{"compound": "[Zr(C2H4NO2)(OH)3(H2O)] in aqueous solution", "system": "distorted octahedral, singlet, ligand bound by 1 amine N and 1 carboxyl O; ligand, in any protonation state: glycinate", "method": "ωB97M-V/SMD//B3LYP-D4 with no outer waters", "Zr-O(carboxyl) bond order (Wiberg)": 0.47, "Zr-N(amine) bond order (Wiberg)": 0.31, "lowest Zr–OH WBI": 0.85, "WBI_max(Zr–OH)": 0.89, "Wiberg bond index (WBI) of the Zr–water bond": 0.25}